DFT results

copper indium iodide CuInI4 (space group I-4, tetragonal)
functional: DFT (PBEsol)
m_e*: 0.32 m₀

CsRbS (space group F-43m)
functional: hybrid DFT (HSE06)
m_e*: 0.35 m₀

Rb2NbSeBr3Cl2 (space group Fmm2)
functional: DFT (PBEsol)
remark: doubtful
m_e*: 1.48 m₀

SrYAuSTe2 (space group Cmcm, orthorhombic)
functional: DFT (PBEsol)
remark: doubtful
m_e*: 0.65 m₀

lutetium aluminum tantalum oxide LuAlTa2O8 (space group Imm2, orthorhombic)
functional: r²SCAN+D3(BJ)
m_e*: 0.95 m₀

InAl3AsSb3 (space group R3m, rhombohedral)
functional: DFT (r2SCAN)
remark: doubtful: the gap is so narrow that the bands may be inverted
m_e*: 0.08 m₀

strontium zirconium oxide Sr2Zr3O8 (space group C2/m, monoclinic)
functional: DFT (PBEsol)
m_e*: 1.22 m₀

LiBa4AuC2O10 (space group I-42m, tetragonal)
functional: DFT (PBEsol)
m_e*: 1.96 m₀

MgSc2SiO6 (space group R3, rhombohedral)
functional: DFT (r2SCAN)
m_e*: 2.55 m₀

lanthanum platinum iodide LaPtI (space group P-3m1, trigonal)
functional: r²SCAN+D3(BJ)
m_e*: 1.31 m₀

MgCd2ZnTe4 (space group I-4)
functional: MS-B86bl
m_e*: 0.11 m₀

rubidium cadmium iridium chloride RbCdIrCl6 (space group P312, trigonal)
functional: HISS
remark: doubtful
m_e*: 3.97 m₀